SrCuIn2Ge (I4mm, No. 107)
functional: optB88-vdW
density of electronic states g(E) within roughly 0.2 eV on either side of the Fermi level: 0.252 states/eV per atom

Hg2ZnTe3 (Imm2, No. 44)
functional: HSE
calculated minimum direct energy gap: 0.576 eV

LiBiTe2 (R-3m)
functional: HSE
calculated band gap: 1.59 eV

Au2Al2SeS3 (C2)
functional: GGA-PBEsol
electron effective mass m*: 0.27 m0

Al6As5Sb (P3m1), -3% biaxial strain in the (0001) plane
functional: PBE0-1/3
calculated band gap: 1.75 eV

BaSiF6 (R-3m), +3% uniaxial strain along [0001]
functional: GGA-PBEsol
minimum optical phonon frequency ω_min at the Γ point (imaginary modes negative): 19.57 cm^-1

MoCo (P4/mmm, No. 123)
functional: r²SCAN+SOC
density of electronic states g(E) within roughly 0.2 eV on either side of the Fermi level: 0.568 states/eV per atom

Ta4Mo (R-3m, No. 166)
functional: r²SCAN
minimum optical phonon frequency ω_min at the Γ point (imaginary modes negative): 124.0 cm^-1